First-principles data

According to r²SCAN, D019 MoCo3 (600 K) (remark: metallic, and in good metals electrons carry most of the heat; the lattice part leaves out scattering by electrons, so may be too high) has a lattice thermal conductivity of 13 W/(m K), an isotopically pure lattice thermal conductivity of 14 W/(m K), a lattice thermal conductivity in 100 nm grains of 11 W/(m K), a lattice thermal diffusivity of 3.7 mm²/s, an isochoric heat capacity of 3.51 MJ/(m³ K) and a heat capacity weighted anharmonic linewidth percent of frequency of 0.70. According to r2SCAN+rVV10, monoclinic TeSe2 in C2, #5 (300 K) has a lattice thermal conductivity (a) of 1.1 W/(m K), a lattice thermal conductivity (b) of 1.6 W/(m K) and a lattice thermal conductivity (c) of 3.6 W/(m K). Measurements on AlN (P63mc) find a thermal conductivity of 180 W/(m K) (ceramic, sintered) and a thermal conductivity of 2.85 W/(cm K) (wurtzite, 300 K, highest measured value). According to r²SCAN, wurtzite AlN in P63mc (at 300 K) has a lattice thermal conductivity (a) of 350 W/(m K), a lattice thermal conductivity (b) of 350 W/(m K) and a lattice thermal conductivity (c) of 310 W/(m K). According to r²SCAN, beta-MoB in Cmcm (at 600 K) (remark: metallic, and in good metals electrons carry most of the heat; by r2SCAN, their part is 58 W/(m K) at 300 K; the lattice part leaves out scattering by electrons, so may be too high) has a lattice thermal conductivity (a) of 24 W/(m K), a lattice thermal conductivity (b) of 19 W/(m K) and a lattice thermal conductivity (c) of 22 W/(m K). At the r²SCAN level, Ca2BiAlO6 in P21/c (at 600 K) shows a lattice thermal conductivity (a) of 2.4 W/(m K), a lattice thermal conductivity (b) of 2.4 W/(m K) and a lattice thermal conductivity (c) of 2.4 W/(m K). At the r²SCAN level, orthorhombic lithium orthotitanate in Cmcm, #63 (300 K) shows a lattice thermal conductivity (a) of 9.7 W/(m K), a lattice thermal conductivity (b) of 8.3 W/(m K) and a lattice thermal conductivity (c) of 12 W/(m K). At the r²SCAN level, cubic sodium antimonate in Fd-3m, #227 (300 K) shows a lattice thermal conductivity of 3.8 W/(m K), an isotopically pure lattice thermal conductivity of 3.8 W/(m K), a lattice thermal conductivity in 100 nm grains of 2.9 W/(m K), a lattice thermal diffusivity of 1.6 mm²/s, an isochoric heat capacity of 2.37 MJ/(m³ K) and a heat capacity weighted anharmonic linewidth percent of frequency of 3.6. According to r2SCAN+U, orthorhombic Ca(VO)2(PO4)2 in Fdd2, #43 (300 K) has a lattice thermal conductivity (a) of 3.1 W/(m K), a lattice thermal conductivity (b) of 3.1 W/(m K) and a lattice thermal conductivity (c) of 4.6 W/(m K).